DFT results

compound  symmetry  system  method  energy relative to the unstrained structure [meV atom⁻¹]  longitudinal stress in uniaxial tension (+) or compression (−) [GPa]
cubic HgTe  F4̄3m, #216  ε = +1.6% along [110], all other strain components zero  MACE-MPA-0 (machine-learned potential)  1.844  1.000